At the PBEsol on HSE06 geometries level, S on the N site complexed with Zr on the Al site in aluminum nitride (charge +1, spin 1/2, about Cs symmetry, nucleus: Al with 3 N at 1.85 to 1.86 Å and 1 S at 2.20 Å, 3.75 Å from the atom with the most spin, mean of 2 alike) (remark: the isotropic part lacks core polarization) shows an isotropic ²⁷Al hyperfine coupling a of 6.80 MHz and an axial ²⁷Al hyperfine coupling b (A∥ = a + 2b) of 0.96 MHz.